Computed values

complex of one oxygen vacancy and 2 hydrogen atoms near the a-HfO<sub>2</sub>/a-In<sub>2</sub>O<sub>3</sub> interface, 5.4 Å deep in a-HfO<sub>2</sub>, measured from interface 1 | HISS (remark: one site in one model; one charge is only metastable; the passivant doesn't stay bonded at the defect; a nearby site is lower; a lower state of another sort isn't counted; the same calculation in HSE06 missed its lab check) | (+4/+2) charge transition level above the VBM of amorphous In<sub>2</sub>O<sub>3</sub> 3.06 eV